DFT results

Si(100)-(2×1), with one H on each dimer atom, etch step (*Si)2(*SiH)Si(CH3) + HCl(g) → (*Si)2SiCl(CH3) + *SiH2 (HCl breaking the Si-Si dimer bond), 1.18 nm² cell / r2SCAN+rVV10 / Si-Cl distance at the transition state (a bond that the reaction forms) 3.20 Å / Si-H distance at the transition state (a bond that the reaction forms) 1.72 Å / scissile Cl–H bond length in the transition structure 1.89 Å / TS bond distance of the Si–Si bond cleaved in the reaction 2.90 Å / transition-state imaginary frequency ν‡ (lower limit) 621 cm-1